Relaxed structures from a DFT study of the reaction P2(g) → P2* (adsorption of a growth species) on clean InAs(110)

They can include metastable forms and reference structures, such as a clean host or a free molecule. Learned potentials proposed many of the starting structures, and made any amorphous part.

A slab (As30H12In30P2), relaxed in r2SCAN+rVV10 with the first 24 atoms held:
74
Lattice="12.9031 0 0 0 12.1652 0 0 0 25" pbc="T T F"
H 0 1.01 6
H 4.301 1.01 6
H 8.602 1.01 6
H 0 7.093 6
H 4.301 7.093 6
H 8.602 7.093 6
H 2.151 3.679 6.18
H 6.452 3.679 6.18
H 10.753 3.679 6.18
H 2.151 9.761 6.18
H 6.452 9.761 6.18
H 10.753 9.761 6.18
In 0 0 7.429
In 4.301 0 7.429
In 8.602 0 7.429
As 2.151 4.562 7.429
As 6.452 4.562 7.429
As 10.753 4.562 7.429
In 0 6.083 7.429
In 4.301 6.083 7.429
In 8.602 6.083 7.429
As 2.151 10.645 7.429
As 6.452 10.645 7.429
As 10.753 10.645 7.429
In 2.138 2.951 9.538
In 6.455 2.952 9.538
In 10.755 2.959 9.541
In 2.153 9.027 9.533
In 6.453 9.018 9.515
In 10.755 9.033 9.54
As 4.297 1.438 9.598
As 8.608 1.433 9.601
As 12.895 1.424 9.607
As -0.001 7.506 9.611
As 4.301 7.5 9.605
As 8.607 7.501 9.619
As 2.128 4.419 11.733
As 6.449 4.422 11.733
As 10.754 4.424 11.742
In 4.281 5.932 11.702
In 8.603 5.956 11.739
In 12.896 5.972 11.733
As 2.144 10.522 11.721
As 6.461 10.545 11.673
As 10.768 10.518 11.738
In 0.009 12.075 11.74
In 4.291 12.054 11.7
In 8.625 12.055 11.708
As 8.593 1.447 13.848
As 4.292 1.46 13.839
As 4.267 7.472 13.811
In 6.413 8.942 13.773
As 0.043 1.46 13.89
As 8.598 7.481 13.905
As 12.896 7.504 13.889
In 2.15 9.025 13.925
In 10.741 9.022 13.949
In 6.438 3.01 14
In 10.77 2.962 13.982
In 2.185 3.062 14.035
In 4.082 11.68 15.524
In 8.718 11.665 15.547
In 0.054 5.54 15.623
In 8.6 5.502 15.631
In 12.879 11.631 15.555
In 4.393 5.896 15.908
As 6.388 10.456 15.973
As 6.446 4.233 16.307
As 10.789 4.249 16.298
As 2.252 4.355 16.333
As 2.083 10.268 16.299
As 10.762 10.291 16.306
P 5.24 7.352 17.941
P 6.352 8.997 17.938

A slab (As30H12In30P2), relaxed in r2SCAN+rVV10 with the first 24 atoms held:
74
Lattice="12.9031 0 0 0 12.1652 0 0 0 25" pbc="T T F"
H 0 1.01 6
H 4.301 1.01 6
H 8.602 1.01 6
H 0 7.093 6
H 4.301 7.093 6
H 8.602 7.093 6
H 2.151 3.679 6.18
H 6.452 3.679 6.18
H 10.753 3.679 6.18
H 2.151 9.761 6.18
H 6.452 9.761 6.18
H 10.753 9.761 6.18
In 0 0 7.429
In 4.301 0 7.429
In 8.602 0 7.429
As 2.151 4.562 7.429
As 6.452 4.562 7.429
As 10.753 4.562 7.429
In 0 6.083 7.429
In 4.301 6.083 7.429
In 8.602 6.083 7.429
As 2.151 10.645 7.429
As 6.452 10.645 7.429
As 10.753 10.645 7.429
In 2.148 2.959 9.541
In 6.448 2.952 9.538
In 10.765 2.951 9.539
In 2.148 9.033 9.54
In 6.45 9.018 9.515
In 10.75 9.027 9.533
As 0.008 1.424 9.608
As 4.295 1.434 9.6
As 8.606 1.438 9.599
As 0 7.506 9.611
As 4.296 7.5 9.619
As 8.602 7.501 9.605
As 2.149 4.424 11.742
As 6.455 4.423 11.73
As 10.774 4.42 11.735
In 8.622 5.934 11.704
In 0.008 5.971 11.733
In 4.3 5.955 11.74
As 2.134 10.517 11.739
As 6.441 10.547 11.672
As 10.759 10.522 11.721
In 4.276 12.056 11.707
In 8.613 12.054 11.702
In 12.894 12.076 11.741
As 4.308 1.449 13.846
As 8.608 1.459 13.84
As 8.635 7.475 13.811
In 6.489 8.946 13.773
As 12.858 1.462 13.892
As 0.007 7.504 13.888
As 4.307 7.48 13.906
In 2.164 9.021 13.95
In 10.753 9.024 13.924
In 2.131 2.964 13.984
In 6.463 3.01 13.996
In 10.714 3.063 14.038
In 4.188 11.665 15.543
In 8.822 11.676 15.524
In 4.305 5.505 15.639
In 12.848 5.542 15.623
In 0.027 11.63 15.554
In 8.508 5.895 15.907
As 6.512 10.457 15.974
As 6.456 4.225 16.305
As 2.113 4.252 16.3
As 10.65 4.358 16.336
As 2.144 10.292 16.305
As 10.823 10.266 16.298
P 7.545 7.301 17.917
P 6.409 8.932 17.879

A slab (As30H12In30P2), relaxed in r2SCAN+rVV10 with the first 24 atoms held:
74
Lattice="12.9031 0 0 0 12.1652 0 0 0 25" pbc="T T F"
H 0 1.01 6
H 4.301 1.01 6
H 8.602 1.01 6
H 0 7.093 6
H 4.301 7.093 6
H 8.602 7.093 6
H 2.151 3.679 6.18
H 6.452 3.679 6.18
H 10.753 3.679 6.18
H 2.151 9.761 6.18
H 6.452 9.761 6.18
H 10.753 9.761 6.18
In 0 0 7.429
In 4.301 0 7.429
In 8.602 0 7.429
As 2.151 4.562 7.429
As 6.452 4.562 7.429
As 10.753 4.562 7.429
In 0 6.083 7.429
In 4.301 6.083 7.429
In 8.602 6.083 7.429
As 2.151 10.645 7.429
As 6.452 10.645 7.429
As 10.753 10.645 7.429
In 2.159 2.953 9.535
In 6.454 2.961 9.542
In 10.744 2.955 9.535
In 2.139 9.021 9.526
In 6.467 9.028 9.537
In 10.741 9.02 9.529
As 0 1.45 9.59
As 4.307 1.428 9.607
As 8.598 1.428 9.607
As 4.304 7.514 9.599
As 8.598 7.482 9.632
As 12.896 7.5 9.606
As 2.153 4.427 11.735
As 10.754 4.434 11.726
In 0.001 5.967 11.725
In 4.306 5.956 11.696
As 2.118 10.523 11.696
As 6.458 10.513 11.729
As 10.776 10.539 11.692
In 4.286 12.012 11.691
In 8.612 12.044 11.715
In -0.001 12.092 11.705
As 6.454 4.415 11.756
In 8.608 5.961 11.784
As 4.298 7.595 13.779
As 4.224 1.339 13.866
As 8.633 1.399 13.881
As 12.858 1.445 13.87
In 6.401 2.767 13.872
As 0.001 7.51 13.869
As 8.665 7.553 13.881
In 2.121 9.075 13.925
In 10.781 9.095 13.917
In 2.122 2.942 13.956
In 10.724 3.034 13.985
In 6.508 9.053 13.967
In 4.112 5.646 15.451
In 12.892 5.539 15.579
In 4.292 11.55 15.586
In 0.001 11.632 15.563
In 8.618 11.591 15.585
As 6.5 4.608 15.763
In 8.797 5.993 15.988
As 2.14 4.237 16.294
As 10.766 4.262 16.307
As 2.122 10.293 16.283
As 6.463 10.306 16.308
As 10.776 10.311 16.282
P 6.576 4.588 18.125
P 7.929 6.057 18.441

A slab (As30H12In30P2), relaxed in r2SCAN+rVV10 with the first 24 atoms held:
74
Lattice="12.9031 0 0 0 12.1652 0 0 0 25" pbc="T T F"
H 0 1.01 6
H 4.301 1.01 6
H 8.602 1.01 6
H 0 7.093 6
H 4.301 7.093 6
H 8.602 7.093 6
H 2.151 3.679 6.18
H 6.452 3.679 6.18
H 10.753 3.679 6.18
H 2.151 9.761 6.18
H 6.452 9.761 6.18
H 10.753 9.761 6.18
In 0 0 7.429
In 4.301 0 7.429
In 8.602 0 7.429
As 2.151 4.562 7.429
As 6.452 4.562 7.429
As 10.753 4.562 7.429
In 0 6.083 7.429
In 4.301 6.083 7.429
In 8.602 6.083 7.429
As 2.151 10.645 7.429
As 6.452 10.645 7.429
As 10.753 10.645 7.429
In 2.147 2.961 9.541
In 6.443 2.953 9.535
In 10.762 2.955 9.534
In 2.134 9.028 9.537
In 6.462 9.021 9.526
In 10.764 9.02 9.529
As 0.004 1.428 9.607
As 4.295 1.428 9.607
As 8.602 1.45 9.59
As 0.004 7.482 9.633
As 4.297 7.514 9.599
As 8.609 7.5 9.606
As 6.449 4.427 11.735
As 10.752 4.434 11.726
In 4.295 5.955 11.696
In 8.601 5.967 11.725
As 2.144 10.512 11.73
As 6.484 10.524 11.695
As 10.73 10.54 11.692
In 4.315 12.012 11.691
In 12.894 12.044 11.716
In 8.604 12.092 11.704
As 2.148 4.414 11.756
In 12.898 5.961 11.785
As 4.304 7.593 13.78
As 4.378 1.34 13.866
As 8.647 1.444 13.87
As 12.872 1.399 13.881
In 2.201 2.768 13.874
As 8.601 7.51 13.868
As 12.839 7.552 13.884
In 6.481 9.075 13.924
In 10.724 9.095 13.917
In 6.48 2.942 13.956
In 10.781 3.033 13.985
In 2.093 9.052 13.968
In 4.493 5.645 15.451
In 8.614 5.539 15.579
In 4.311 11.55 15.586
In 8.601 11.632 15.563
In 12.888 11.591 15.585
As 2.106 4.608 15.766
In 12.71 5.99 15.99
As 6.464 4.236 16.294
As 10.739 4.261 16.308
As 2.139 10.306 16.308
As 6.48 10.292 16.283
As 10.729 10.311 16.282
P 2.029 4.581 18.126
P 0.672 6.046 18.445

A slab (As30H12In30P2), relaxed in r2SCAN+rVV10 with the first 24 atoms held:
74
Lattice="12.9031 0 0 0 12.1652 0 0 0 25" pbc="T T F"
H 0 1.01 6
H 4.301 1.01 6
H 8.602 1.01 6
H 0 7.093 6
H 4.301 7.093 6
H 8.602 7.093 6
H 2.151 3.679 6.18
H 6.452 3.679 6.18
H 10.753 3.679 6.18
H 2.151 9.761 6.18
H 6.452 9.761 6.18
H 10.753 9.761 6.18
In 0 0 7.429
In 4.301 0 7.429
In 8.602 0 7.429
As 2.151 4.562 7.429
As 6.452 4.562 7.429
As 10.753 4.562 7.429
In 0 6.083 7.429
In 4.301 6.083 7.429
In 8.602 6.083 7.429
As 2.151 10.645 7.429
As 6.452 10.645 7.429
As 10.753 10.645 7.429
In 2.146 2.948 9.536
In 6.456 2.948 9.536
In 10.752 2.955 9.54
In 2.15 9.032 9.536
In 6.452 9.033 9.536
In 10.752 9.035 9.539
As 4.3 1.43 9.604
As 8.606 1.426 9.606
As 12.898 1.426 9.605
As 4.301 7.511 9.595
As 8.603 7.509 9.609
As 12.901 7.509 9.609
As 2.145 4.426 11.726
As 6.456 4.426 11.727
As 10.752 4.432 11.735
In 4.301 5.945 11.684
In 0 5.966 11.722
In 8.601 5.967 11.723
As 2.149 10.524 11.724
As 6.452 10.523 11.725
As 10.751 10.517 11.734
In 4.301 12.059 11.719
In 8.603 12.056 11.723
In 12.901 12.056 11.723
As 4.301 7.483 13.797
As 0.014 1.442 13.867
As 4.3 1.442 13.865
As 8.585 1.443 13.867
As 0.005 7.508 13.873
As 8.596 7.509 13.873
In 2.172 9.022 13.927
In 6.429 9.022 13.928
In 2.164 2.995 13.98
In 6.435 2.996 13.981
In 10.752 2.954 13.962
In 10.752 9.032 13.953
In 8.622 11.621 15.549
In 12.881 11.62 15.549
In 0.001 5.537 15.581
In 8.597 5.538 15.581
In 4.302 11.624 15.552
In 4.298 5.738 15.75
As 10.75 4.245 16.284
As 2.165 4.274 16.295
As 6.432 4.275 16.296
As 2.152 10.329 16.254
As 6.45 10.328 16.256
As 10.752 10.315 16.283
P 3.312 7.64 17.726
P 5.248 7.637 17.741

A slab (As30H12In30P2), relaxed in r2SCAN+rVV10 with the first 24 atoms held:
74
Lattice="12.9031 0 0 0 12.1652 0 0 0 25" pbc="T T F"
H 0 1.01 6
H 4.301 1.01 6
H 8.602 1.01 6
H 0 7.093 6
H 4.301 7.093 6
H 8.602 7.093 6
H 2.151 3.679 6.18
H 6.452 3.679 6.18
H 10.753 3.679 6.18
H 2.151 9.761 6.18
H 6.452 9.761 6.18
H 10.753 9.761 6.18
In 0 0 7.429
In 4.301 0 7.429
In 8.602 0 7.429
As 2.151 4.562 7.429
As 6.452 4.562 7.429
As 10.753 4.562 7.429
In 0 6.083 7.429
In 4.301 6.083 7.429
In 8.602 6.083 7.429
As 2.151 10.645 7.429
As 6.452 10.645 7.429
As 10.753 10.645 7.429
In 2.148 2.959 9.541
In 6.448 2.951 9.537
In 10.765 2.951 9.54
In 2.148 9.033 9.54
In 6.45 9.018 9.514
In 10.751 9.027 9.533
As 0.007 1.424 9.608
As 4.295 1.434 9.599
As 8.606 1.437 9.599
As 0 7.506 9.611
As 4.296 7.5 9.619
As 8.602 7.501 9.605
As 2.148 4.424 11.742
As 6.455 4.424 11.728
As 10.772 4.42 11.736
In 8.621 5.936 11.705
In 0.007 5.971 11.732
In 4.299 5.955 11.741
As 2.134 10.516 11.74
As 6.441 10.547 11.67
As 10.76 10.521 11.721
In 4.275 12.055 11.706
In 8.614 12.053 11.701
In 12.895 12.076 11.742
As 4.306 1.45 13.843
As 8.608 1.455 13.841
As 8.632 7.476 13.814
In 6.486 8.949 13.772
As 12.858 1.462 13.893
As 0.008 7.503 13.888
As 4.309 7.477 13.907
In 10.753 9.022 13.924
In 2.131 2.966 13.985
In 6.463 3.008 13.991
In 10.713 3.061 14.039
In 2.166 9.019 13.951
In 4.189 11.664 15.537
In 8.825 11.672 15.525
In 4.309 5.506 15.646
In 12.85 5.543 15.624
In 0.029 11.629 15.554
In 8.509 5.892 15.907
As 6.509 10.457 15.973
As 6.457 4.216 16.302
As 2.114 4.252 16.302
As 10.65 4.358 16.337
As 2.147 10.292 16.305
As 10.826 10.263 16.299
P 6.307 8.892 17.833
P 7.428 7.25 17.89

A slab (As30H12In30P2), relaxed in r2SCAN+rVV10 with the first 24 atoms held:
74
Lattice="12.9031 0 0 0 12.1652 0 0 0 25" pbc="T T F"
H 0 1.01 6
H 4.301 1.01 6
H 8.602 1.01 6
H 0 7.093 6
H 4.301 7.093 6
H 8.602 7.093 6
H 2.151 3.679 6.18
H 6.452 3.679 6.18
H 10.753 3.679 6.18
H 2.151 9.761 6.18
H 6.452 9.761 6.18
H 10.753 9.761 6.18
In 0 0 7.429
In 4.301 0 7.429
In 8.602 0 7.429
As 2.151 4.562 7.429
As 6.452 4.562 7.429
As 10.753 4.562 7.429
In 0 6.083 7.429
In 4.301 6.083 7.429
In 8.602 6.083 7.429
As 2.151 10.645 7.429
As 6.452 10.645 7.429
As 10.753 10.645 7.429
In 2.147 2.957 9.544
In 6.448 2.95 9.542
In 10.751 2.951 9.539
In 2.159 9.035 9.541
In 6.439 9.03 9.534
In 10.772 9.027 9.526
As 0.001 1.43 9.606
As 4.294 1.431 9.604
As 8.598 1.426 9.603
As 0.013 7.502 9.609
As 4.301 7.493 9.62
As 8.606 7.529 9.584
As 10.745 4.435 11.727
As 6.474 4.451 11.728
In 4.29 5.938 11.735
In 8.613 6 11.694
In 12.896 5.966 11.728
As 2.143 10.515 11.737
As 6.412 10.514 11.723
As 10.769 10.516 11.705
In 8.594 11.998 11.675
In 0.003 12.07 11.73
In 4.279 12.08 11.734
As 2.138 4.425 11.751
As 8.682 1.334 13.828
As 4.383 1.518 13.846
As 8.594 7.54 13.82
As 0.031 1.449 13.883
In 10.755 2.945 13.943
As 4.301 7.485 13.874
As 12.875 7.508 13.877
In 10.746 9.062 13.935
In 2.179 2.998 14.012
In 6.663 2.991 13.957
In 2.151 9.034 13.961
In 6.449 9.054 13.958
In 8.373 5.567 15.538
In 4.321 11.675 15.511
In 12.631 5.547 15.582
In 0.008 11.618 15.558
In 8.623 11.579 15.582
In 3.925 5.821 15.859
As 10.502 4.193 16.275
As 6.435 10.342 16.279
As 10.781 10.301 16.286
As 2.187 10.36 16.257
As 5.609 3.538 16.423
As 1.894 4.271 16.356
P 6.303 5.759 17.104
P 6.617 4.052 18.347

A slab (As30H12In30P2), relaxed in r2SCAN+rVV10 with the first 24 atoms held:
74
Lattice="12.9031 0 0 0 12.1652 0 0 0 25" pbc="T T F"
H 0 1.01 6
H 4.301 1.01 6
H 8.602 1.01 6
H 0 7.093 6
H 4.301 7.093 6
H 8.602 7.093 6
H 2.151 3.679 6.18
H 6.452 3.679 6.18
H 10.753 3.679 6.18
H 2.151 9.761 6.18
H 6.452 9.761 6.18
H 10.753 9.761 6.18
In 0 0 7.429
In 4.301 0 7.429
In 8.602 0 7.429
As 2.151 4.562 7.429
As 6.452 4.562 7.429
As 10.753 4.562 7.429
In 0 6.083 7.429
In 4.301 6.083 7.429
In 8.602 6.083 7.429
As 2.151 10.645 7.429
As 6.452 10.645 7.429
As 10.753 10.645 7.429
In 2.151 2.951 9.537
In 6.455 2.95 9.542
In 10.756 2.957 9.543
In 2.131 9.028 9.527
In 6.464 9.03 9.534
In 10.744 9.034 9.54
As 0 1.43 9.606
As 4.305 1.427 9.603
As 8.61 1.431 9.604
As 4.296 7.531 9.583
As 8.602 7.493 9.62
As 12.891 7.502 9.609
As 2.158 4.435 11.726
As 6.428 4.454 11.729
In 8.615 5.938 11.734
In 0.008 5.967 11.728
In 4.287 6.002 11.691
As 2.136 10.516 11.707
As 6.492 10.515 11.723
As 10.762 10.516 11.735
In 4.311 12.001 11.676
In -0.001 12.07 11.73
In 8.625 12.079 11.733
As 10.766 4.425 11.751
As 4.22 1.336 13.831
As 8.519 1.517 13.843
As 4.31 7.54 13.817
As 12.871 1.449 13.884
In 2.147 2.945 13.943
As 0.029 7.508 13.878
As 8.604 7.489 13.871
In 2.157 9.061 13.937
In 6.239 2.993 13.956
In 10.723 2.997 14.011
In 10.756 9.036 13.959
In 6.455 9.056 13.958
In 4.534 5.563 15.528
In 8.583 11.676 15.511
In 0.271 5.546 15.583
In 4.283 11.581 15.585
In 12.896 11.618 15.559
In 8.984 5.829 15.856
As 2.402 4.194 16.272
As 2.124 10.302 16.286
As 6.47 10.342 16.281
As 10.717 10.36 16.257
As 7.304 3.535 16.417
As 11.008 4.271 16.358
P 6.606 5.757 17.096
P 6.289 4.048 18.336
